Compound & Symmetry & Case & Functional & Remark & Result \\
\hline
amorphous InGaO_x (In/Ga = 2/1) & - & O atom (bonded to 2 In and 1 Ga; 3.02 Å from the defect) at an O vacancy (charge 0; the missing O was bonded to 4 In; nearest metals In at 1.6 Å, In at 2.2 Å, In at 2.2 Å, In at 2.6 Å and In at 3.6 Å) & r2SCAN meta-GGA & not checked against measurements; a learned potential made the glass; with the core hole its sign may differ & ΔE$_B$(O 1s, initial state) with respect to the pristine-film O average -0.69 eV; initial-state contribution to the O 1s binding energy shift, referenced to the same atom with no defect present 0.09 eV \\
V/N co-substituted polar orthorhombic ZrO$_2$, V at 3.12% of the cation sublattice and N at 1.56% of the anion sublattice & - & stress-free, one quasi-random Zr31VO63N cell & HSE06 hybrid DFT & not checked against measurements & ε$_∞$ (mean) 4.74 \\
[Ce(C$_6$H$_6$O$_7$)(H$_2$O)$_5$]²⁺(aq) & - & square antiprismatic, singlet, ligand bound by 1 alcohol O and 2 carboxyl O, protonated at carboxyl O ×2; ligand, in any protonation state: citrate & B3LYP-D4/C-PCM with no outer waters & - & maximum harmonic vibrational wavenumber 3821 cm-1 \\
clean (001) face of HfO$_2$ in the monoclinic phase & - & surface O atom (bonded to Hf, and to O of the adsorbate; 0.3 Å above the adsorbate-free surface's top heavy atom) beside intact adsorbed O3, coverage 0.95 per nm² & HSE06 ΔSCF on r²SCAN+rVV10 geometries & its lab check passed, but had no case like this; the surface is metastable, as it has a lower form; at best metastable, as a reacted form is lower; a bond of the surface opens; less sure, as electrons probably drifted into a level that the hole pulls down & O 1s BE (vs. E$_{vac}$ of the adsorbate-free surface, one-point calibration to experiment) 537.43 eV; ΔBE(O 1s) vs. the substrate peak 1.38 eV \\
rhombohedral BaTiO3 & R3m & Mn on Ba's site & r²SCAN with HSE06 band edges & a further charge may be stable; a lower state may be missing; this method missed its lab check & lower end of the stable charge-state range 0.00 e \\
hydroxylated (111) surface of bixbyite-type In$_2$O$_3$ with a bridging OH coverage of 3.4 nm⁻² & - & surface O atom (bonded to In, and to Ta of the adsorbate; 0.3 Å above the adsorbate-free surface's top heavy atom) beside the adsorbed product of the step O-H* + Ta(NMe2)5 → O-Ta(NMe2)4* + HNMe2, coverage 0.56 per nm² & r²SCAN on r²SCAN+rVV10 geometries & the product may have lower forms & Bader charge on O in the ground state -1.15 e; final-state partial charge on O from Bader analysis, including the charge of the core hole -0.72 e \\
Al4Ca & I4/mmm & interstitial N next to a vacancy of Al, vacancy on the 4e Al site, in a hole beside the vacant site & LAK + defect scattering theory & not checked against measurements; less reliable, as a host atom has left its site & direction-averaged residual resistivity per atomic percent in the dilute limit 46.9 μΩ cm per at.% \\
fluorinated α-Al2O3(0001), with 5.1 terminal F and 5.1 bridging F per nm² & - & recoil ejection of Al from the surface, kick along the outward normal to the Al atom, which has 5 Al-O and 1 Al-F bonds to the surface and lies 3.24 Å below the highest atom, 1.37 nm² cell at 0 K, one trajectory after a recoil of 24.94 eV & r²SCAN molecular dynamics & - & peak restoring force on Al 6.79 eV/Å; vertical rise Δz of Al at maximum force 0.54 Å; polar ejection angle θ as the Al clears the surface 13 deg; in-plane kinetic energy of Al on leaving the surface 0.28 eV; kinetic energy in the slab upon escape of the aluminum atom 2.99 eV; max. displacement in the slab as the Al gets clear 0.68 Å \\
P on In's site near the interface of Al2O3 on In-terminated InP(001) & - & 0.9 Å into the InP from interface 1, the upper cation-terminated (001) face of InP against Al2O3, at a site bonded to 2 O + 2 P & r2SCAN meta-GGA & one site in one model; includes a wider rearrangement of the stack; the same calculation in HSE06 missed its lab check & energy of the +2/0 transition level relative to the valence-band edge of InP 0.83 eV \\
a bilayer of GaSe-type GaInS2 (S-Ga-In-S from the bottom) on ZrS2 in AbC CaaC stacking & - & sites lettered from the bottom, anions in capitals, strained to a common lattice & HSE06-D3(BJ) on r²SCAN+rVV10 geometries & not checked against measurements; sensitive to the layer spacing, which this method didn't relax & energy relative to AbC AbbA stacking 111.55 meV per unit cell \\
SiC & P6$_3$mc, #186 & Cu interstitial at a 3SSF(5,3) on (0001), 4H polytype, Zhdanov numbers counted towards the Si face, charge +1 & r²SCAN (VASP) & - & Cu Bader charge (lowest site near the fault's middle) 0.3 e; shortest Cu–C distance at the lowest-energy site near the fault centre 1.966 Å \\
amorphous SiO$_2$ with 4.1 OH/nm² & - & band of the O-C stretch of CH3 bonded to O (mixed with the Si-O stretch of O bonded to Hf and Si; 2 modes per cell) at the reacting site after the step O-H* + O-Hf(OMe)3* → (O)2Hf(OMe)2* + MeOH (earlier: Hf(OMe)4 monomer binds at O-H and loses OMe as MeOH), 1.5 nm² cell & DFT (PBEsol) & one small patch, and a learned potential made the glass; the product may have lower forms & ⟨d⟩ of the stretching bonds 1.404 Å \\